[DFT-HSE06] m-HfO2, H_i–F_i complex, charge +1, spin 1/2, about C1 symmetry, nucleus: Hf with 7 O at 2.05 to 2.32 Å and 1 F at 2.22 Å, 2.21 Å from the atom with the most spin: net unpaired spin inside the atomic Voronoi polyhedron = -0.003 electrons, integrated d spin density inside the atomic PAW sphere = -0.003 electrons
[HSE06 (partly with r2SCAN force constants) + T-matrix and Boltzmann transport] MgO, point defect Sc_Mg, charge +1, no free-carrier scattering, 1e20 defects/cm³ (remark: the same calculation in r2SCAN missed its lab check on dopants that give free carriers; the defect's scattering is probably a little low): mean defect scattering rate of 2 THz phonons = 0.062 ns⁻¹, mean defect scattering rate of 3 THz phonons = 0.23 ns⁻¹, mean defect scattering rate of 4 THz phonons = 0.74 ns⁻¹, mean defect scattering rate of 6 THz phonons = 13 ns⁻¹, mean defect scattering rate of 8 THz phonons = 63 ns⁻¹, mean defect scattering rate of 12 THz phonons = 120 ns⁻¹
[r2SCAN+rVV10] surface-fluorinated rutile-type SnO2(110) with initial F densities of 4.7 nm⁻² (terminal) and 4.7 nm⁻² (bridging), after HF adsorption to 6.2 nm⁻², 1.29 nm² cell (remark: a rebuilt layer, which a real surface needn't reach; sensitive to the slab's thickness): mean Bader charge before modification of surface Sn bonded to 1 F of the added atoms = 2.65 e, Q_Bader (mean, after modification) of surface Sn bonded to 1 added F = 2.67 e, pre-modification average Sn–O back-bond distance (bonds that remain unbroken) at surface Sn sites that bind 1 added F = 2.089 Å, average length of the unbroken Sn–O back bonds after surface modification, for surface Sn atoms with 1 added F attached = 2.069 Å
[ωB97M-V//r2SCAN+rVV10] BH3 adsorbed on Si(100)-(2×1), with one H on each dimer atom, coverage 0.85 per nm², intact (remark: not checked against measurements): E_ads (vs. ½ B2H6) = 0.26 eV
[r2SCAN on HSE06 geometries] 4H-SiC, point defect V_C, 4H polytype, charge -1, spin 1/2, on the quasi-cubic site of C, about Cs symmetry, nucleus: C with 4 Si at 1.86 to 1.89 Å, 3.73 Å from the atom with the most spin, mean of 2 alike: net unpaired spin inside the atomic Voronoi polyhedron = 0.010 electrons
[optB88-vdW//rev-vdW-DF2] splitting of chemisorbed CH2N into adsorbed HCN and a hydrogen adatom on Si-terminated CoSi2(111) (remark: the same calculation in rev-vdW-DF2 missed its lab check): activation energy from the adsorbed reactant = 1.29 eV
[r2SCAN-D4/SMD//B3LYP-D4] Ge–H bond scission by OH⁻(aq) in the SiGe model cluster Ge(SiH3)2(OH)–H, 3 further explicit waters, etchant at 1 mol/L, associative path (remark: this method missed its lab check; the change with temperature is unreliable; rough, as its top isn't a saddle; ωB97M-V's barriers for Ge and SiGe are far above those from measured etch rates): lg(k/s⁻¹) per bond from Eyring theory at 80 °C and c(etchant) = 1 mol/L = -2.6
[HSE06 on r2SCAN geometries] amorphous In-Ga-Zn-O (In:Ga:Zn = 1:3:6), Ga atom (bonded to 4 O; to 5 O without the defect; 2.31 Å from the defect) at an O vacancy holding one H (charge +1; as H on metal; the missing O was bonded to 2 Ga and 1 Zn; nearest metals Ga at 1.8 Å, Zn at 2.3 Å, Ga at 2.3 Å, Zn at 3.1 Å and Ga at 3.1 Å) (remark: such values missed their lab check; a learned potential made the glass): C_Q(⁷¹Ga) = 23.9 MHz
[DFT-r2SCAN] Al3Pd2 (P-3m1, #164), point defect V_Pd (remark: not checked against measurements; a lower path may exist): migration volume ΔVm along [001] = 8.1 Å3, Vineyard prefactor of the jump rate, c-axis hop = 8.0 THz, absolute value of the imaginary vibrational frequency at the transition state for the jump along the c axis = 3.6 THz
[rev-vdW-DF2] dissociation of adsorbed cyclo[CCHCHCHCHCH] into cyclo[CCCHCHCHCH]* and H* on Rh(111) (remark: not checked against measurements): ΔE_rxn (species adsorbed separately) = 0.38 eV
[a collision-limit estimate on ωB97M-V//PBE0-D3(BJ)] gas-phase reaction AlCl2(OSiH3) → AlCl(OSiH3) + Cl (remark: not checked against measurements): log10 of an upper bound on the high-pressure rate constant in s⁻¹ at 200 °C = -37.2, log10 of an upper bound on the high-pressure rate constant in s⁻¹ at 300 °C = -27.7, log10 of an upper bound on the high-pressure rate constant in s⁻¹ at 400 °C = -21.0
[DFT-PBEsol] β-Si3N4(0001) (NH2: 6.0 nm⁻², NH: 6.0 nm⁻²), band of the symmetric N-H stretch of hydrogen-bonded NH2 bonded to two Si (one mode per cell) at the reacting site after the step N-MoCl4* + NH3 → N-MoCl3(NH2)* + HCl (earlier: MoCl5 binds at N-H and loses Cl as HCl; one surface proton had also moved), 1.5 nm² cell (remark: not checked against measurements; the product may have lower forms): surface-normal component of the infrared intensity per cell = 260 km/mol